Simulation summary

Calculations on MgVO2 (C2/m) with r²SCAN (remark: doubtful) yield a hole effective mass (harmonic mean over directions) of 2.964 m0.
With r²SCAN+D3(BJ), we obtain for SnS2 (R-3m) a cell volume per atom of 23.2 Å³ per atom.
Calculations on Tl2TeCl4Br2 (I4/mmm) with vdW-DF-cx yield an E_f of -0.96 eV/atom.
Calculations on Cs2NbO3F (I4mm) with DFT-LDA yield an E_f of -2.99 eV/atom.
Calculations on Sc2Ru4GaTl (P4/mmm) with PET-MAD-S 1.6 (machine-learned potential) yield a polycrystalline shear modulus in the Voigt-Reuss-Hill approximation of 62.23 GPa, an E_VRH of 166.1 GPa, a C11 of 246.1 GPa, a C12 of 122.0 GPa, a C13 of 128.5 GPa and a C33 of 254.3 GPa.
Calculations on Nb4CrOsB4 (P4/m) with rev-vdW-DF2 yield an electronic DOS in a window of about ±0.2 eV centered on the Fermi energy of 0.494 states/eV per atom.
With r²SCAN, we obtain for VNbTiRu3 (P4mm) an E_f of -0.47 eV/atom.
With DFT-LDA, we obtain for YWN3 (P21/m) (remark: doubtful: it includes the strain energy of another functional's geometry) an E_f of -1.31 eV/atom.
Calculations on MgTlAlTe4 (I-4) with DFT-LDA yield a polycrystalline shear modulus in the Voigt-Reuss-Hill approximation of 15.54 GPa, an E_VRH of 40.34 GPa, a C11 of 45.83 GPa, a C12 of 29.74 GPa, a C13 of 25.73 GPa and a C33 of 46.06 GPa.
Calculations on FeAg9Zn2 (P4/mmm) with GGA-PBEsol yield a net magnetic moment μ of 0.26 μB/atom.
Calculations on ZrNb4Co (P4/mmm) with r²SCAN yield a ρ_calc of 8.307 g/cm³, an average nearest-neighbour interatomic distance of 2.791 Å, a unit-cell edge length a of 3.265 Å, a unit-cell edge length c of 9.781 Å and a Nb-site bond length averaged over the 13 nearest neighbours of 2.972 Å.
With PET-OMat-S (machine-learned potential), we obtain for Mg2ZnBN3 (P63/mmc) (remark: without LO-TO splitting) a highest Γ-point phonon frequency of 1830 cm-1.